DFT results

r²SCAN+rVV10 run on BaCaMnTe3 [Cmcm], (100) surface plane, BaCaMnTe3-terminated, with BaCaMnTe3 beneath, from the bulk band edges finished: E_vac − E_CBM = 3.20 eV
DD-RSH-CAM run on Hf2ON2 [P1], N on O's site, site 1a at 0.24 0.78 0.74 (remark: further charges may be stable) finished: acceptor level (0/−) above Ev = 0.62 eV, acceptor level (0/−) below Ec = 2.92 eV
DFT-r2SCAN run on MgB2C2 [Pnnm], (010) surface, ending in half a plane of Mg over BC, from the bulk band edges finished: E_vac − E_CBM = 0.83 eV
r²SCAN+U run on La3VO5(OH)3 [P21/m], (12-1) surface, ending in H (out of VOH) over O, H, O2H, O, VO (out of VOH) and La finished: site-projected magnetic moment of the outermost V atoms = 0.71 Bohr magnetons
DFT-r2SCAN run on Ca5Zn4 [C2/m], (001) surface plane, terminated by half a plane of Ca, with CaZn beneath finished: vacuum work function = 2.77 eV
r²SCAN+rVV10 run on ZrTeS4 [P2/m] finished: 1L electron affinity = 4.77 eV, monolayer thickness between outermost atomic centers = 2.95 Å, lattice strain on going from bulk to free-standing monolayer = 0.0 %, interlayer spacing in the crystal = 5.85 Å, d_min (interlayer, atom to atom) = 3.64 Å
DFT-r2SCAN run on Sc3SbO7 [C2221], (110) surface plane, terminated by half a plane of O, with O, O, 2 Sc, 2 Sc, O, O, 2 O and 2 O beneath and, on the other side, terminated by half a plane of O, with 2 O, O, Sc2Sb2, O, 2 O, 2 O and O beneath finished: γ_avg = 1.16 J/m², lowest empty surface level below the bottom of the conduction band = 1.37 eV, mean tensile surface stress averaged over in-plane directions = 2.5 N/m
r²SCAN with HSE06 band edges run on yttrium aluminium monoclinic (Y4Al2O9), yttrium self-interstitial, in the growth limit that most favours this defect finished: energy of formation for net charge +3 with the electron chemical potential at the VBM = -9.87 eV, energy of formation for net charge +2 with the electron chemical potential at the VBM = -4.94 eV, energy of formation for net charge +1 with the electron chemical potential at the VBM = 0.23 eV, energy of formation for net charge 0 with the electron chemical potential at the VBM = 5.56 eV, energy of formation for net charge -1 with the electron chemical potential at the VBM = 11.22 eV, energy of formation for net charge -2 with the electron chemical potential at the VBM = 17.43 eV
DFT-r2SCAN run on RhPtIn4 [P4/mmm], (001) surface plane, Pt-terminated, with 2 In beneath finished: vacuum work function = 4.58 eV
r²SCAN with HSE06 band edges run on LaTa3O9 [P21/m], vacant lanthanum site (remark: By its imaginary polar vibration the perfect crystal would distort at 0 K, and these numbers are for the undistorted form) finished: unpaired-spin count for q = +3 = 0.00, unpaired-spin count for q = +1 = 0.00, unpaired-spin count for q = 0 = 1, unpaired-spin count for q = -2 = 1, unpaired-spin count for q = -3 = 0.00
r²SCAN+rVV10 with HSE06 band edges run on ZrOTe [P4/nmm], vacant zirconium site, in the growth limit that most favours this defect finished: defect formation energy at mid-gap = 2.51 eV
r²SCAN with HSE06 band edges run on Sr3Al2P4 [C2/c], vacant phosphorus site, Wyckoff site 8f, x = 0.16, y = 0.08, z = 0.58 finished: triple donor level (3+/2+) above Ev = 0.26 eV, triple donor level (3+/2+) below Ec = 1.72 eV, double donor level (2+/+) above Ev = 0.49 eV, double donor level (2+/+) below Ec = 1.49 eV, donor level (+/0) above Ev = 1.48 eV, donor level (+/0) below Ec = 0.49 eV
r²SCAN+rVV10 run on Ba3In2P4 [C2/c], neutral vacant barium site, 4e site (0, 0.1, 0.25), under Ba-rich conditions finished: unrelaxed formation energy E_f = 5.41 eV, net moment change = 0.0 Bohr magnetons
r²SCAN+rVV10 run on C12H10MgO5S [C2/c] finished: interlayer spacing in the crystal = 9.28 Å, d_min (interlayer, atom to atom) = 1.72 Å
PBE0 run on hexagonal boron nitride, vacant boron site next to a vacant nitrogen site (remark: the host may rearrange around v_B–v_N(+2); the host may rearrange around v_B–v_N(+1)) finished: double donor level (2+/+) above Ev = 0.59 eV
DFT-r2SCAN run on Mn3Sn2 [Pnma], (100) surface plane, Sn-terminated, with MnSn beneath finished: surface energy σ = 1.06 J/m²
DFT-r2SCAN run on cubic scandium(III) oxide, fluorine dopant on an oxygen site next to a nitrogen dopant on an oxygen site finished: association energy for F_O⁺ + N_O²⁺ -> (F_O–N_O)³⁺ (energy cost of separating the pair) = -0.32 eV, association energy for F_O⁺ + N_O⁺ -> (F_O–N_O)²⁺ (energy cost of separating the pair) = -0.09 eV, association energy for F_O⁺ + N_O⁰ -> (F_O–N_O)⁺ (energy cost of separating the pair) = 0.10 eV, association energy for F_O⁺ + N_O⁻ -> (F_O–N_O)⁰ (energy cost of separating the pair) = 0.33 eV, association energy for F_O⁰ + N_O⁻ -> (F_O–N_O)⁻ (energy cost of separating the pair) = 0.05 eV, association energy for F_O⁻ + N_O⁻ -> (F_O–N_O)²⁻ (energy cost of separating the pair) = -0.20 eV
r²SCAN with HSE06 band edges run on lanthanum pyrosilicate [P1], arsenic dopant on a silicon site, Wyckoff position 1a (0.46, 0.87, 0.05) finished: transition level (+/−) above Ev = 3.50 eV, transition level (+/−) below Ec = 2.66 eV, transition level (−/3−) above Ev = 5.83 eV, transition level (−/3−) below Ec = 0.33 eV
DFT-r2SCAN run on indium gallium zinc oxide [P2/m], tungsten dopant on an indium site next to antisite zinc on the gallium sublattice, compositionally ordered alloy finished: double donor level (2+/+) above Ev = 1.56 eV, donor level (+/0) above Ev = 2.08 eV
DFT-r2SCAN run on CuGeSiP3 [Cm], (20-1) surface, ending in Ge over P finished: vacuum work function = 5.11 eV
r²SCAN+rVV10 with HSE06 band edges run on SrSbS2F [P-1], lithium dopant on a strontium site, 2i Wyckoff site with reduced coordinates (0.23, 0.48, 0.11) (remark: further charges may be stable) finished: zero-phonon line (ZPL) for electron capture at q = 0 = 1.36 eV, lattice relaxation energy for electron capture by the 0 charge state = 0.71 eV, average phonon energy ⟨ħω⟩ for electron trapping at a defect of charge 0 = 24 meV, lower bound on the Huang–Rhys factor S for electron capture in charge state 0 = 29.4, configuration-coordinate crossing-point barrier for electron capture by the 0 charge state = 0.15 eV, photoluminescence peak energy for radiative recombination of a conduction-band electron with the defect in charge state 0 = 0.65 eV
r²SCAN with HSE06 band edges run on SrCuScSe2S [Cmcm], vacant strontium site (remark: further charges may be stable) finished: double acceptor level (−/2−) above Ev = 0.15 eV, double acceptor level (−/2−) below Ec = 1.47 eV
DFT-r2SCAN run on IrGa3 [P42/mnm], (100) surface plane, terminated by 2 Ga, with Ir beneath, from the bulk band edges finished: E_vac − E_CBM = 4.13 eV
r²SCAN+rVV10 run on Co2PdTe6 [P-31m] finished: layer exfoliation energy = 38.7 meV Å⁻², energy cost per atom of exfoliating a layer = 167 meV atom⁻¹, single-layer electronic density of states at the Fermi energy = 0.44 per eV per atom, monolayer WF = 5.12 eV, monolayer thickness between outermost atomic centers = 2.94 Å
r²SCAN+rVV10 with HSE06 band edges run on TaOI2 [C2/m], nitrogen dopant on an oxygen site, in equilibrium with the competing phases the host would decompose into finished: energy of formation for net charge 0 with the electron chemical potential at the VBM = 2.65 eV, energy of formation for net charge -1 with the electron chemical potential at the VBM = 3.24 eV
DFT-HSE06 run on zircon (ZrSiO4), lanthanum dopant on a zirconium site next to hydrogen at an interstitial site finished: association energy for La_Zr⁺ + H_i⁺ -> (La_Zr–H_i)²⁺ (energy cost of separating the pair) = 0.12 eV, association energy for La_Zr⁻ + H_i⁺ -> (La_Zr–H_i)⁰ (energy cost of separating the pair) = 0.48 eV, association energy for La_Zr⁻ + H_i⁻ -> (La_Zr–H_i)²⁻ (energy cost of separating the pair) = -0.04 eV
DFT-r2SCAN run on Sc2WMn3 [C2/m], (001) surface plane, terminated by half a plane of Mn, with Sc beneath finished: mean of the two principal surface stresses (tension positive) = 1.2 N/m
DFT-r2SCAN run on Ba(NH3)(BH4)2 [Pnma], (100) surface, ending in 2 H (out of H2B) over B (out of H2B) and H finished: outward shift δz of outer H atoms with respect to mid-slab = -0.11 Å
DFT-HSE06 run on Sb2AsS2 [C2/m], (10-1) surface plane, S-terminated, with Sb and As beneath, from the bulk band edges finished: E_vac − E_VBM = 5.13 eV
r²SCAN+rVV10 run on SnTe5 [C2/m] finished: monolayer thickness between outermost atomic centers = 3.61 Å, lattice strain on going from bulk to free-standing monolayer = -0.2 %, interlayer spacing in the crystal = 6.70 Å, d_min (interlayer, atom to atom) = 3.88 Å
DFT-r2SCAN run on Hf3AlN [Cmcm], As in dilute solid solution (remark: it replaces Al; with a chemical potential of -1.05 eV for the replaced atom) finished: heat of solution with respect to the pure elemental solute = -2.27 eV
r²SCAN with HSE06 band edges run on Ag2SnGeS4 [Pmn21], N on S's site, site 2a at 0 0.66 0.61 finished: acceptor level (0/−) above Ev = 0.35 eV, acceptor level (0/−) below Ec = 1.84 eV